Calculated properties

gas-phase dissociative electron attachment e⁻ + InBr3(py) → InBr2(py)⁻ (as loosely held pieces) + Br, py: pyridine / r2SCAN-D4//ωB97X-D3(BJ) (remark: not checked against measurements) / thermochemical threshold at 0 K: 0.84 eV
gas-phase dissociation NMe2Pr → nPr + NMe2, parent molecule: N,N-dimethylpropylamine / CCSD(T)//ωB97X-D3(BJ) (remark: not checked against measurements) / bond dissociation energy at 0 K: 3.33 eV
polar orthorhombic ZrO2 with Ge substituting for 6.25% of the cations, in-plane lattice fixed to the polar phase's (001) plane at 0% biaxial strain, most stable orientation of this phase, one Zr30Ge2O64 special quasirandom structure / r2SCAN+rVV10 / effective coordination number of Ge: 5.6 / average bond distance of Ge to its bonded neighbors: 1.917 Å / effective coordination number of Zr: 6.5 / average bond distance of Zr to its bonded neighbors: 2.135 Å / effective coordination number of O: 3.2 / average bond distance of O to its bonded neighbors: 2.115 Å
Pca2_1 HfO2:Mo with 6.25% Mo and 3.12% charge-compensating vacancies, both on the cation sublattice, unstressed, one Hf29Mo2O64 special quasi-random structure, single-domain, long axis labelled 1, positive 3 along the polarization relative to the fluorite parent phase / r²SCAN (remark: not checked against measurements) / piezoelectric coefficient e33: -1.92 C/m² / piezoelectric coefficient e31: -3.46 C/m² / piezoelectric coefficient e32: -2.32 C/m² / piezoelectric coefficient e15: -0.48 C/m² / piezoelectric coefficient e24: 0.41 C/m²
amorphous In-Ga-Zn-O (In:Ga:Zn = 2:3:1), Zn atom (bonded to 4 O at 1.92 to 2.22 Å), sample 2, generated by quenching, no defect introduced / r²SCAN (remark: such values missed their lab check; a learned potential made the glass) / ⁶⁷Zn quadrupole coupling constant (C_Q): 32.7 MHz / asymmetry ηQ of the quadrupole coupling tensor: 0.26
Ta in Im-3m, suspended (111)-oriented film, 0.48 nm in thickness,, 5-atomic-layer film with current flowing along [10-1] at 300 K / RPBE on rescaled r2SCAN geometries (remark: not checked against measurements; functionals differ widely on its moments) / ballistic conductance per unit width at E − EF = -0.2 eV: 4.73 G₀/nm / ballistic conductance per unit width at E − EF = -0.1 eV: 4.11 G₀/nm / ballistic conductance per unit width at E − EF = +0.1 eV: 4.95 G₀/nm / ballistic conductance per unit width at E − EF = +0.2 eV: 4.81 G₀/nm
bare tungsten(110), reaction HfCp(NMe2)3 → Hf(C5H5)(NMe2)2* + NMe2* (HfCp(NMe2)3 = (cyclopentadienyl)tris(dimethylamido)hafnium) at a full inhibitor layer of butanethiol (bound by BuSH → C4H9* + S* + ½ H2; 2.7 per nm²), A = 1.48 nm² per cell / optB88-vdW//r2SCAN+rVV10 (remark: not checked against measurements; an unconfirmed saddle; the inhibitors move aside, over an unknown barrier) / transition-state energy relative to the separated reactants: 0.87 eV / activation barrier from the adsorbed state: 2.01 eV / ΔE‡ shift of the TS level by the inhibitor (inhibited − uninhibited, best site on each): 3.11 eV
polar orthorhombic HfO2 with Si substituting for 3.12% of the cations, zero external stress, one special quasi-random Hf31SiO64 cell, domain-wall-free switching with interchange of the spacer and polar layers / r2SCAN+rVV10 (remark: another path to the same state is lower) / average volume per cation in the transition-state structure: 34.80 Å^3 / theoretical electronic band gap (at the transition state): 5.38 eV
amorphous HfO2 with 6.7 OH per nm², reaction O-H* + Ru(EtCp)2 → O-Ru(EtCp)* + EtCpH (Ru(EtCp)2 = bis(ethylcyclopentadienyl)ruthenium) at a full inhibitor layer of bis(dimethylamino)dimethylsilane (bound by SiMe2(NMe2)2 + H* → SiC4H12N* + C2H7N; 1.7 per nm²), 1.19 nm² cell / ωB97M-V//r2SCAN+rVV10 (remark: not checked against measurements; a surface atom is drawn up, over an unknown barrier; one patch of a glass that a learned potential made; the separated products may be too high) / reaction energy to the fully separated products, referenced to the separated reactants: 3.58 eV
OH-terminated α-cristobalite SiO2(101), 4.9 single SiOH/nm², reaction O-H* + SiMe3(OMe) → O-SiMe2(OMe)* + CH4 (first ligand exchange), A = 1.63 nm² per surface cell / r2SCAN+rVV10 / zero-point energy correction to the activation energy from the adsorbed state: -0.10 eV / ΔE_ZPE of the TS with respect to the separated reactants: -0.08 eV / zero-point energy correction to the adsorption energy before reaction: 0.01 eV / zero-point energy correction to the reaction energy from the separated reactants to the separated products: -0.03 eV
clean Si(001)-2×1, reaction NH3(g) → NH2* + H* (dissociative adsorption) at facing atoms of two dimer rows (bare Si and bare Si), 2.36 nm² cell / transition-state theory on HSE06-D3(BJ)//r2SCAN+rVV10 (remark: r2SCAN+rVV10 missed its lab check on barriers; its electronic state is in doubt; the path was followed in a higher electronic state) / log10 of the gas-surface reaction rate per available site (s⁻¹) at a reactant partial pressure of 1 Torr and 600 °C: 3.8 / log10 of the gas-surface reaction rate per available site (s⁻¹) at a reactant partial pressure of 1 Torr and 800 °C: 3.6 / log10 of the gas-surface reaction rate per available site (s⁻¹) at a reactant partial pressure of 1 Torr and 1000 °C: 3.4 / common logarithm of the rate coefficient in s⁻¹ for reaction from the adsorbed state at T = 400 °C: 3.2 / common logarithm of the rate coefficient in s⁻¹ for reaction from the adsorbed state at T = 600 °C: 5.3 / common logarithm of the rate coefficient in s⁻¹ for reaction from the adsorbed state at T = 800 °C: 6.7
aqueous [Hf(C2O4)2(H2O)4], square antiprismatic, singlet, ligand bound by 4 carboxyl O; ligand, in any protonation state: oxalate / ωB97M-V/SMD//B3LYP-D4 with no outer waters / HOMO eigenvalue: -10.092 eV / LUMO energy (may be a diffuse state): 0.465 eV / implicit solvation energy: -468.7 kJ/mol / dipole moment: 35.28 D
non-crystalline TiO2 with 4.1 surface OH groups per square nanometer, reaction O-H* + MoCl5 → O-MoCl4* + HCl at a full inhibitor layer of ethanol (bound by EtOH + OH* → C2H5O* + H2O; 4.1 per nm²), less one molecule per cell,, A = 1.46 nm² per cell / optB88-vdW//r2SCAN+rVV10 (remark: not checked against measurements; one patch of a glass that a learned potential made; other bonds change too) / reaction energy to the fully separated products, referenced to the separated reactants: -0.08 eV
Ge(110) with H termination away from the reaction site, reaction H2S(g) → SH* + H* (dissociative adsorption) at two bonded surface atoms (bare Ge and bare Ge), A = 1.36 nm² per surface cell / transition-state theory on RPBE//r2SCAN+rVV10 (remark: r2SCAN+rVV10 missed its lab check on barriers) / log10 of the rate in s⁻¹ per unoccupied site for gas-phase reactant at 1 Torr crossing the barrier at 300 °C: -1.4 / log10 of the rate in s⁻¹ per unoccupied site for gas-phase reactant at 1 Torr crossing the barrier at 400 °C: -0.9 / log10 of the rate in s⁻¹ per unoccupied site for gas-phase reactant at 1 Torr crossing the barrier at 500 °C: -0.5
amorphous In-Ga-Zn-O (In:Ga:Zn = 2:2:1), O atom (bonded to 1 In and 2 Ga; 2.80 Å from the defect) at interstitial H (charge +1; as a hydroxyl; nearest metals Ga at 2.5 Å, Ga at 2.5 Å, In at 2.6 Å, Ga at 2.7 Å and In at 3.1 Å) / r²SCAN (remark: not checked against measurements; a learned potential made the glass; without the cell's charged background, about 0.2 eV higher per unit of positive charge; with the core hole its sign may differ) / initial-state contribution to the O 1s binding energy shift from the average over O atoms in the defect-free film: 0.49 eV / initial-state O 1s core-level binding energy shift relative to the same atom in the defect-free structure: 0.28 eV
amorphous Si2N2O, one Ar atom, at one cell's bottleneck, in a ring of 6 Si, 2 N and 4 O atoms, centred 1.97 Å from the nearest atom of the undisturbed glass, closest contact Ar to N 2.38 Å / r2SCAN on r2SCAN+rVV10 geometries (remark: not checked against measurements; a learned potential made the glass) / overall permeation barrier along the optimal minimum-energy path (MEP) through the glass, referenced to the isolated gas species: 4.05 eV / bottleneck energy of the easiest diffusion path through the glass, relative to the most stable site: 4.10 eV
substitutional Zn on one Al site 5.8 Å below the Al-terminated RuAl(100) surface / r2SCAN+rVV10 on rescaled rev-vdW-DF2 geometries (remark: the same calculation in rev-vdW-DF2 missed its lab check on pure metals) / E_f(Zn_Al) with respect to solid Zn and Al: 1.82 eV
rutile-type TiO2, (110) film strained 50% of the way to the lattice of RuO2, space group Cmm2 / r2SCAN+rVV10 (remark: not checked against measurements) / average length of the bonds to titanium: 1.958 Å / d_min of Ti bonds: 1.913 Å / effective coordination number of Ti: 5.9 / Δr_max(Ti) from the ideal site: 0.07 Å / Δr_max(O) from the ideal site: 0.00 Å
TiN (100), bare, reaction PhSH → SH* + C6H5* (PhSH = benzenethiol), A = 1.16 nm² per cell / optB88-vdW//r2SCAN+rVV10 (remark: not checked against measurements) / reaction energy with the products still adsorbed, referenced to the separated reactants: -1.45 eV
β-Si3N4, Zn-on-Si substitution, M_tot = 1 μ_B at q = +1, M_tot = 2 μ_B at q = 0 / DD-r2SCAN (remark: the spin is unsure) / (+/0) charge transition level above the VBM: 0.25 eV / donor ionization energy (+/0): 6.70 eV
amorphous ternary oxide containing indium and zinc in a mole ratio of 1 to 3, Zn atom (bonded to 4 O; 3.43 Å from the defect) at an O vacancy holding one H (charge -1; as H on metal; the missing O was bonded to 3 In and 1 Zn; nearest metals In at 1.7 Å, Zn at 2.0 Å, Zn at 2.2 Å, Zn at 2.7 Å and Zn at 3.0 Å) / HSE06 on r2SCAN geometries (remark: such values missed their lab check; a learned potential made the glass; it may ionize in a larger cell; metals trap two of the electrons, and in HSE06 such forms are almost never as stable as charge +1) / ⁶⁷Zn quadrupole coupling constant (C_Q): -8.8 MHz
Cu2O(100) with a bridging OH density of 5.6 nm⁻², as a model of the native oxide on Cu, H2 adsorbed on a full inhibitor layer of acetylacetone (enol) (bound by Hacac + OH* → C5H7O2* + H2O; 2.8 per nm²), A = 1.43 nm² per cell / transition-state theory on optB88-vdW//r2SCAN+rVV10 (remark: r2SCAN+rVV10 missed its lab check on layers' densities and losses) / lg(k_des/s⁻¹), molecular desorption, T = 150 °C: 12.4 / lg(k_des/s⁻¹), molecular desorption, T = 250 °C: 12.4 / lg(k_des/s⁻¹), molecular desorption, T = 350 °C: 12.3 / lg(k_des/s⁻¹), molecular desorption, T = 450 °C: 12.3
Ru(0001), with a quarter layer of O in hcp hollows (2×2), N atom (bonded to 2 C and Ti, and to Ru of the surface; one of 2 alike) of intact adsorbed Ti(NMe2)4, coverage 0.99 per nm² / RPBE ΔSCF on r2SCAN+rVV10 geometries (remark: its lab check passed, but had no case like this) / N 1s binding energy (referenced to the Fermi level, calibrated to one measured line): 398.07 eV
amorphous Ga-Zn oxide (Ga:Zn = 1:1), Ga atom (neighbours O at 1.82, 1.83 and 1.88 Å; nearest metal Zn at 2.63 Å; 2.72 Å from the defect) with the most spin in its sphere at an O vacancy holding one H (charge 0; as H on metal; the missing O was bonded to 1 Ga and 2 Zn; nearest metals Zn at 1.5 Å, Zn at 2.1 Å, Ga at 2.7 Å, Ga at 3.0 Å and Ga at 3.4 Å) / HSE06 on r2SCAN geometries (remark: a learned potential made the glass; this form is never the stable one in HSE06) / spin-up minus spin-down s-electron count in the atomic PAW sphere: 0.093 electrons / on-site p spin magnetisation within the PAW radius: 0.111 electrons / d component of the site-projected spin magnetisation (PAW sphere): 0.015 electrons